Crystal; Case; Functional; Remark; Transition level above valence band of Si (+2/+1) [eV]; Transition level above valence band of Si (+2/0) [eV]; Transition level above valence band of Si (+1/0) [eV]
oxygen vacancy close to the Si(001)–SiO₂ interface in structural model 2; within non-crystalline SiO₂, 0.2 Å from interface no. 1; HISS; "one site in one model; one charge is only metastable; the same calculation in HSE06 missed its lab check"; -0.15; -1.00; -1.86